{"compound": "BaPd2Ge2", "space_group": "I4/mmm", "method": "DFT-r2SCAN", "nearest neighbours (Pd–Ge) [Å]": 2.51, "nearest neighbours (Ba–Ge) [Å]": 3.56}